Computed values

r2SCAN predicts that K2C4N4IBr (C2/m) has a mean clamped-ion dielectric constant of 2.448 and a n_∞ (orientational average) of 1.565.
r2SCAN predicts that Sc2LuAlO6 (R-3) (remark: without LO-TO splitting) has an ω_max(Γ) of 675 1/cm.